Computed values

HSE06 predicts that the Al_Zr-H_i associate in HfZrO4 (Pc, No. 7) (net spin 1 μB at charge -1 and 0 μB at charge -2, in a metastable form at charge -1) (remark: one charge is never the lowest (negative U); such energies were too low in their lab check) has a vertical optical emission energy, conduction band to defect, charge -1 before capture of 0.70 eV and a vertical photoionization energy for electron emission from charge state -2 of 4.99 eV.
HISS gives the Ti_Hf-Li_i associate in monoclinic HfO2 (P2_1/c, No. 14) (net spin 0 μB at charge +1 and 1 μB at charge 0) (remark: such values missed their lab check) a vertical optical emission energy, conduction band to defect, charge +1 before capture of 1.79 eV and a vertical photoionization energy for electron emission from charge state 0 of 4.16 eV.
HSE06 gives the Sb_N defect in AlN (net spin 1 μB at charge +5 and 0 μB at charge +4, in a metastable form at charge +4) (remark: one charge is never the lowest (negative U); the spin is unsure; an unsure charge correction; such energies were too low in their lab check) a vertical optical emission energy, conduction band to defect, charge +5 before capture of 3.57 eV and a vertical excitation energy from the VBM to the defect level, initial charge state +5 of 2.02 eV.